AbbA-BccB-AbbA-stacked 3-layer InSe, sites labeled bottom to top, uppercase for anions and lowercase for cations
functional: optB86b-vdW
remark: not checked against measurements; sensitive to the choice of valence shells
interlayer binding energy (per interface): 18.85 meV/Å²

Ge(110), with one H on each top Ge atom, etch step (*Ge)(*GeH)2GeBr + HBr(g) → (*GeH)2GeBr2 + *GeH (HBr breaking the Ge-Ge back bond), 1.36 nm² cell
functional: r2SCAN+rVV10
Ge-Br distance at the transition state (a bond that the reaction forms): 2.72 Å
Ge-H distance at the transition state (a bond that the reaction forms): 2.31 Å
Br-H distance at the transition state (a bond that the reaction breaks): 1.47 Å
Ge-Ge distance at the transition state (a bond that the reaction breaks): 3.08 Å
lower bound on the transition state's imaginary frequency: 269 cm-1

bare GaSb(110), reaction PH3(g) → PH2* + H* (dissociative adsorption; PH2 goes to the Ga atom and H to the Sb atom) at two bonded surface atoms (bare Ga and bare Sb), 1.58 nm² surface cell
functional: RPBE//r2SCAN+rVV10
remark: r2SCAN+rVV10 missed its lab check on barriers
activation barrier (from the adsorbed state): 1.33 eV
transition-state energy (relative to the separated reactants): 1.15 eV
reverse barrier: 0.63 eV

4H-SiC, B–Mg defect pair (B_Si–Mg_Si), 4H polytype, charge +1, spin 1, on the quasi-cubic site of Si and the quasi-cubic site of Si, about C1 symmetry, nucleus: Mg with 4 C at 2.15 to 2.29 Å, part of the defect, 2.15 Å from the atom with the most spin
functional: DD-PBE0 on HSE06 geometries
remark: the isotropic part lacks core polarization
isotropic ²⁵Mg hyperfine coupling a: 12.0 MHz
axial ²⁵Mg hyperfine coupling b (A∥ = a + 2b): 1.26 MHz

a free-standing (001) film of 6 cation layers cut from monoclinic (P21/c) HfO2, 2×1 cell, bare, doped with 2 Nd for Hf and 1 O vacancy per 53 Å² cell, dopants in the middle layers
functional: one-shot HSE06 on r2SCAN+rVV10 orbitals and geometries
remark: not checked against measurements; the doped film is only metastable; the k-mesh can miss a band edge; 4f levels left out
ionisation energy (face with the higher vacuum level): 8.20 eV
ionisation energy (face with the lower vacuum level): 7.61 eV
electron affinity (face with the higher vacuum level): 3.36 eV
electron affinity (face with the lower vacuum level): 2.77 eV
calculated band gap (counting any surface states): 4.8 eV

substitutional W on Ir sites at the IrAl(110)/O-terminated α-quartz SiO2(0001) coincidence interface, area per solute 1.27 nm², supercell with 10:6 surface cells, rotation angle 0°, in-plane strains in SiO2 of 1.4% and -0.6%
functional: DFT (PBEsol)
remark: the same calculation in r2SCAN missed its lab check; an idealized interface, with no sites tried inside the SiO2; the partner has distorted; the conductor would break within itself first; the fracture surfaces are metastable; the bare oxygen-rich face may have a lower form
Rice-Wang change in the work of separation per solute atom (negative if embrittling) (solute on the IrAl fracture surface): 1.03 eV

amorphous Ga-Zn oxide (Ga:Zn = 1:1), Ga atom (bonded to 5 O at 1.85 to 1.99 Å), defect-free, quenched sample 8
functional: LAK on r2SCAN geometries
remark: such values missed their lab check; a learned potential made the glass
quadrupole coupling C_Q of ⁷¹Ga: 14.1 MHz

cubic Sc2O3, Ga_i migration, path: the lowest for long-range travel, charge +3
functional: r2SCAN meta-GGA
remark: not checked against measurements
migration barrier: 1.45 eV
migration volume (positive if pressure raises the barrier): 6.5 Å³
slope of the migration barrier with tensile biaxial strain in the (001) plane (minimum over orientations): -138 meV/%
slope of the migration barrier with tensile biaxial strain in the (001) plane (maximum over orientations): -44 meV/%
slope of the migration barrier with tensile strain under uniaxial stress along [110] (minimum over orientations): -104 meV/%
slope of the migration barrier with tensile strain under uniaxial stress along [110] (maximum over orientations): 45 meV/%

ZB InP, Ir on the In site (Ir_In), minimum-energy configuration at every charge state
functional: r2SCAN meta-GGA
remark: the spin is unsure
relaxation volume (charge 0): -16.2 Å³
slope of the formation energy with tensile biaxial strain in the (001) plane (charge 0, minimum over orientations): -3 meV/%
slope of the formation energy with tensile biaxial strain in the (001) plane (charge 0, maximum over orientations): 95 meV/%
slope of the formation energy with tensile strain under uniaxial stress along [110] (charge 0, minimum over orientations): -1 meV/%
slope of the formation energy with tensile strain under uniaxial stress along [110] (charge 0, maximum over orientations): 47 meV/%

bixbyite In2O3, Mo–Si defect pair (Mo_In–Si_In), charge +2, spin 1, on the In site with 6 O at a mean 2.19 Å and the In site with 6 O at a mean 2.19 Å, about C1 symmetry, nucleus: In with 6 O at 2.13 to 2.29 Å, 3.34 Å from the atom with the most spin
functional: DD-PBE0 on HSE06 geometries
remark: the isotropic part lacks core polarization
isotropic ¹¹⁵In hyperfine coupling a: 118 MHz
axial ¹¹⁵In hyperfine coupling b (A∥ = a + 2b): 2.34 MHz

InAlP2 (space group P-4m2), Ca on In's site, with the pure elements as reservoirs
functional: r2SCAN with HSE06 band edges
remark: not checked against measurements
formation energy with Fermi level in mid gap: -0.28 eV
most stable charge with Fermi level in mid gap: -1 e

clean Ru(0001), O atom (bonded to C; one of 2 alike) of intact adsorbed dicobalt hexacarbonyl tert-butylacetylene, adsorption density 0.63 nm⁻²
functional: r2SCAN+rVV10
remark: partly dissociated, with a bond stretched by over 18%
bond length O-C: 1.14 Å
height above the adsorbate-free surface's top heavy atom: 4.7 Å